First-principles data

reaction HI* → H* + I* on Al-terminated γ-TiAl(110) precovered with 7.3 I per nm², 1.37 nm² of surface per periodic cell / harmonic transition-state theory on optB88-vdW//rev-vdW-DF2 (remark: the same calculation in rev-vdW-DF2 missed its lab check on clean surfaces' barriers; the layer has a lower arrangement that the search missed; the surface itself rearranges; counts from the reactant's rearranged layer; the search may have missed a lower arrangement of the layer; may include a further rebuilding of the surface) / decadic logarithm of the reactive sticking coefficient at 300 °C in the absence of blocking by the layer -2.7
reaction Ru(chd)(CO)3* → Ru(cyclo[CH2CHCHCHCHCH])(CO)3* + H* on Ru/Si-terminated CsCl-type RuSi(110), chd: 1,3-cyclohexadiene / harmonic transition-state theory on RPBE//rev-vdW-DF2 (remark: the barrier may be too low, as DFT didn't follow the whole path; the barrier may be far too high, as the path may not begin at the reactant's lowest pose) / log10 of the reaction probability per incident gas molecule at 300 °C -15.7
the reaction (CH3)2NNH2* → N(CH3)2* + NH2* on Rh(111) precovered with 1.9 (Cp) per nm², 1.57 nm² cell / harmonic transition-state theory on RPBE//rev-vdW-DF2 (remark: any barrier to entering the layer is left out; may be too fast, as any rise to the separated fragments isn't counted) / decadic logarithm of the reactive sticking coefficient at 300 °C in the absence of blocking by the layer -9.5
reaction Ru(dmpd)2* → Ru(dmpd)* + dmpd* on Ru(10-15) precovered with 5.9 CO per nm², 1.69 nm² cell, dmpd: 2,4-dimethylpentadienyl / harmonic transition-state theory on rev-vdW-DF2 (remark: this method missed its lab check on clean surfaces' barriers; a lower path may have been missed; any barrier to entering the layer is left out; DFT didn't follow the whole path; may be too fast, as any rise to the separated fragments isn't counted) / decadic logarithm of the reactive sticking coefficient at 300 °C in the absence of blocking by the layer 0.0